According to vdW-DF3-opt2, NiPS3 [No. 12] has a formation energy of -0.3 eV per atom.

At the r2SCAN level, Au shows a longitudinal speed of sound of 3.10 km/s, a transverse speed of sound of 0.997 km/s and a Debye temperature of 129 K. In the lab, Au (Fm-3m) shows a longitudinal speed of sound of 3240 m/s (293 K, hard drawn), a transverse speed of sound of 1200 m/s (293 K, hard-drawn) and a Debye temperature of 162 K (0 K, from elastic constants).